{"formula": "H interstitial near the m-HfO2(001)/a-SiO2 interface", "case": "5.6 Å from interface 2 on the monoclinic HfO2 side, bound to 1 O in charge state +1 and 3 Hf in charge state -1", "xc": "r2SCAN", "remark": "one site in one model; shallow levels aren't counted; its depth differs with its charge", "most stable charge state for EF at the valence band maximum of monoclinic HfO2 [e]": 1, "stable charge with the Fermi level at the CBM of monoclinic HfO2 [e]": -1}